Computed values

interstitial H near the interface of amorphous La2O3 on amorphous SiO2, 5.5 Å into the amorphous La2O3 from interface 1, bonded to 1 La + 1 O at charge +2, bonded to 4 La at charge -1, Fermi level at the VBM of amorphous La2O3, against H2 molecules; HISS (remark: one site in one model; the H stays a proton, with its electrons on the stack's own atoms; not checked against measurements); formation energy (charge 0): 1.10 eV
interstitial H near the interface of Si2N2O on Si(001), 4.5 Å into the amorphous Si2N2O from interface 2, bonded to 1 N at charge +1, bonded to 1 N at charge -1, Fermi level at the VBM of Si, against H2 molecules; HISS (remark: one site in one model; not checked against measurements); formation energy (charge 0): 2.72 eV
AlF2 on Rh(100); optB88-vdW//rev-vdW-DF2 (remark: the same calculation in rev-vdW-DF2 missed its lab check); formation energy (against Al(s), HF(g) and H2(g)): -4.44 eV
interstitial O near the interface of Si4O5N2 on Si(001), 2.7 Å into the amorphous Si4O5N2 from interface 1, bonded to 1 N + 1 Si at charge 0, bonded to 2 Si at charge -2, Fermi level at the VBM of Si, against O2 molecules; HISS (remark: one site in one model; not converged with the cell's size; not checked against measurements); formation energy (charge -1): 0.69 eV
F interstitial in amorphous In-Ga-O (In:Ga = 1:2), site where it relaxes to a fluoride ion in the -1 charge state, d(F–Ga) = 1.98 Å, d(F–In) = 2.17, 2.29 Å, E_F = E_C, μ_F = ½E(F2); DD-PBE0 (remark: a learned potential made the glass; not checked against measurements; one site in one model; includes a lasting rearrangement of the glass); formation energy (charge -1): -3.48 eV
Mo(CH2CHCHCH2) on O-precovered Mo(110) (8.0 O/nm²), in-plane cell area 1.12 nm²; RPBE//rev-vdW-DF2 (remark: the same calculation in rev-vdW-DF2 missed its lab check on clean surfaces); formation energy (against Mo(s), CH4(g) and H2(g)): 5.76 eV
CH3C adsorbed on Al/Cu-terminated η2-CuAl(001) (axes b < c < a); RPBE//rev-vdW-DF2 (remark: the same calculation in rev-vdW-DF2 missed its lab check); formation energy (against CH4(g) and H2(g)): 2.70 eV
extra oxygen atom in an interstitial position near the SiO2/SiC(11-20) boundary (4H polytype), 1.7 Å into the 4H-SiC from interface 2, bonded to 3 Si at charge +2, bonded to 1 C + 1 Si at charge -2, Fermi level at the VBM of 4H-SiC, against O2 molecules; HISS (remark: one site in one model; includes a wider rearrangement of the stack; the defect moves or rebonds away from this site; not converged with the cell's size; not checked against measurements); formation energy (charge +2): -3.93 eV
a Ge vacancy near the interface of SiO2 on Si0.5Ge0.5(001) strained to Si, 2.1 Å into the Si0.5Ge0.5 from interface 1, at a site bonded to 2 Ge + 2 Si, Fermi level at the VBM of Si0.5Ge0.5, against Ge; HSE06 hybrid DFT (remark: one site in one model; the defect moves or rebonds away from this site; its rebonding leaves an atom further out short of a bond; not checked against measurements); formation energy (charge -2): 2.59 eV
SiH2CH3 adsorbed on the O-precovered (12.9 nm⁻²), Si-terminated (112) surface of tetragonal WSi2, in-plane cell area 1.24 nm²; optB88-vdW//rev-vdW-DF2 (remark: the same calculation in rev-vdW-DF2 missed its lab check on clean surfaces; the surface itself rearranges; may include a further rebuilding of the surface); formation energy (against CH4(g), SiH4(g) and H2(g)): -0.21 eV
vacant N site near the junction of Si3N4 with the (111) surface of Si, a-Si3N4, 2.4 Å from interface 1, 3-Si-bonded site, E_F at Si VBM, chemical potential from the N2 molecule; HISS (remark: one site in one model; not checked against measurements); formation energy (charge +1): 1.74 eV; formation energy (charge 0): 4.63 eV
AlH(CH3) on Al-terminated RuAl(100) with 2.5 acac nm⁻² preadsorbed, 1.61 nm² cell, acac: acetylacetonate; optB88-vdW//rev-vdW-DF2 (remark: the same calculation in rev-vdW-DF2 missed its lab check on clean surfaces); formation energy (against Al(s) and CH4(g)): -0.93 eV
HCOO adsorbed on Ir(111) precovered with 1.9 hfac per nm², 1.61 nm² cell, hfac: hexafluoroacetylacetonate; r2SCAN+rVV10//rev-vdW-DF2 (remark: the same calculation in rev-vdW-DF2 missed its lab check on clean surfaces); formation energy (against H2O(g), CH4(g) and H2(g)): 1.07 eV
atomic Ni adsorbed on Ni-terminated δ-Ni2Si(100) (axes b < a < c) precovered with 5.7 CO per nm², in-plane cell area 1.05 nm²; rev-vdW-DF2 (remark: this method missed its lab check on clean surfaces); formation energy (against Ni(s)): 0.01 eV; change in adsorption energy from the clean surface (positive if weaker): -0.04 eV
adsorbed CCCHCC on CoAl(110) (mixed Al/Co termination, I precoverage 3.3 nm⁻²), in-plane cell area 0.91 nm²; RPBE//rev-vdW-DF2 (remark: the same calculation in rev-vdW-DF2 missed its lab check on clean surfaces); formation energy (against CH4(g) and H2(g)): 9.52 eV; change in adsorption energy from the clean surface (positive if weaker): 1.06 eV
HfCpCl adsorbed on Si-terminated HfSi(210) (axes b < c < a); rev-vdW-DF2 (remark: this method missed its lab check); formation energy (against Hf(s), CH4(g), HCl(g) and H2(g)): 1.68 eV
missing oxygen atom in amorphous In-Al-Zn oxide with In, Al and Zn in the atomic ratio 3:1:2, averaged over sites, E_F = CBM, ½O2 reference; HISS (remark: a learned potential made the glass; not checked against measurements); formation energy (charge +2): 4.04 eV
V_O near the a-Al2O3/bixbyite-In2O3(001) interface, 1.1 Å into the amorphous Al2O3 from interface 2, at a site bonded to 3 Al + 1 In, Fermi level at the VBM of bixbyite In2O3, against O2 molecules; HISS (remark: one site in one model; a nearby site is lower; a lower state of another sort isn't counted; not converged with the cell's size; a lower structure may be missing; not checked against measurements); formation energy (charge +2): -3.30 eV
CH2OH adsorbed on Al-terminated Ni2Al3(10-11); optB88-vdW//rev-vdW-DF2 (remark: the same calculation in rev-vdW-DF2 missed its lab check); formation energy (against CH4(g), H2O(g) and H2(g)): 0.08 eV
an O vacancy near the interface of nitrided SiO2 on Si(001), 4.0 Å into the amorphous SiO2 from interface 1, at a site bonded to 2 Si, Fermi level at the VBM of Si, against O2 molecules; HSE06 hybrid DFT (remark: one site in one model; not checked against measurements); formation energy (charge +2): 7.01 eV; formation energy (charge +1): 7.21 eV; formation energy (charge 0): 5.52 eV
H interstitial near the interfaces of a Hf0.5Zr0.5O2/SiO2/Si(001) gate stack, 1.3 Å into the amorphous SiO2 from interface 1, the upper (001) face of Si against SiO2, bonded to 1 Si at charge +1, bonded to 1 Si at charge -1, Fermi level at the VBM of Si, against H2 molecules; HISS (remark: one site in one model; not converged with the cell's size; its depth differs with its charge; not checked against measurements); formation energy (charge -1): 2.10 eV
Al(CH2CHCH2)(CH3)* on Al-terminated NiAl(100); rev-vdW-DF2 (remark: this method missed its lab check; some starts fell apart, so it may be short-lived); formation energy (against Al(s), CH4(g) and H2(g)): 1.86 eV
Al(acac)Cl adsorbed on Al/Cu-terminated θ-CuAl2(101), acac: acetylacetonate; optB88-vdW//rev-vdW-DF2 (remark: the same calculation in rev-vdW-DF2 missed its lab check); formation energy (against Al(s), CH4(g), H2O(g), HCl(g) and H2(g)): 0.60 eV
N on O's site near the interface of amorphous Al2O3 on amorphous InGaZn4O7, 2.3 Å into the amorphous Al2O3 from interface 1, at a site bonded to 4 Al, Fermi level at the VBM of amorphous InGaZn4O7, against N2 molecules and O2 molecules; HISS (remark: one site in one model; includes a wider rearrangement of the stack; not converged with the cell's size; its depth differs with its charge; not checked against measurements); formation energy (charge +2): 1.28 eV
O interstitial in amorphous In-Zn-O (In:Zn = 1:1), at a site where it sits at charge 0 as a peroxide ion, one O bonded to Zn at 1.96 and 2.09 Å, the other O to Zn at 2.06 Å and In at 2.13 Å, E_F at the CBM, referenced to ½O2; HSE06 hybrid DFT (remark: a learned potential made the glass; not checked against measurements, and a related check on crystals missed; a single hole may be bound too weakly; one site in one model); formation energy (charge -1): 1.00 eV
O_i point defect near the interface of a-SiO2 on a-InGaZnO4, d = 3.7 Å from interface 1 into a-InGaZnO4, bonding: 1 O (q = +2), 2 Ga + 1 In (q = -2), E_F = VBM of a-InGaZnO4, reference: molecular O2; HSE06 hybrid DFT (remark: one site in one model; includes a wider rearrangement of the stack; its depth differs with its charge; not checked against measurements); formation energy (charge +1): 0.04 eV
F_i point defect near the interface of a-HfO2 on a-InGaZn4O7, interface 2, 0.4 Å deep in a-InGaZn4O7, charge +1 with 2 Hf neighbours, charge -1 with 1 Hf neighbours, Fermi energy at the a-InGaZn4O7 valence-band top, F2-molecule reservoir; HSE06 hybrid DFT (remark: one site in one model; includes a wider rearrangement of the stack; the defect moves or rebonds away from this site; not converged with the cell's size; not checked against measurements); formation energy (charge 0): -0.58 eV
interstitial H near the interface of SiO2 on relaxed Si0.25Ge0.75(001), 1.0 Å into the amorphous SiO2 from interface 2, bonded to 1 Ge + 1 Si at charge +1, bonded to 1 Si at charge -1, Fermi level at the VBM of Si0.25Ge0.75, against H2 molecules; HSE06 hybrid DFT (remark: one site in one model; its depth differs with its charge; not checked against measurements); formation energy (charge -1): 1.94 eV
CCHCH2CHCCHC on Pt(111); RPBE//rev-vdW-DF2 (remark: the same calculation in rev-vdW-DF2 missed its lab check); formation energy (against CH4(g) and H2(g)): 9.65 eV
atomic O adsorbed on Ru(0001) precovered with 1.3 hfac per nm², 1.59 nm² cell, hfac: hexafluoroacetylacetonate; rev-vdW-DF2 (remark: this method missed its lab check on clean surfaces); formation energy (against H2O(g) and H2(g)): -0.71 eV
interstitial H near the interface of Al2O3 on cation-terminated In0.5Ga0.5As(001), 0.4 Å into the amorphous Al2O3 from interface 1, the upper cation-terminated (001) face of In0.5Ga0.5As against Al2O3, bonded to 1 O at charge +1, bonded to 1 In at charge -1, Fermi level at the VBM of In0.5Ga0.5As, against H2 molecules; r2SCAN meta-GGA (remark: one site in one model; not checked against measurements); formation energy (charge +1): -0.43 eV
SiH3SiH2SiH2 adsorbed on Si-terminated MnP-structured RhSi(011) (b < a < c) precovered with 8.8 Cl nm⁻², in-plane cell area 1.58 nm²; rev-vdW-DF2 (remark: this method missed its lab check on clean surfaces); formation energy (against SiH4(g) and H2(g)): -1.69 eV; change in adsorption energy from the clean surface (positive if weaker): 0.16 eV